DFT results

Task: estimate the r2SCAN result for Bi in Si(001) under +1.3% strain exposed to Cl at Δμ_Cl = −0.23 eV.
Answer: surface formation energy 0.619 J/m², potential at the clearing threshold -1.01 eV, mean value of the surface stress 0.304 N/m, distance to the nearest phase transition 0.78 eV and E$_{seg}$ -1.93 eV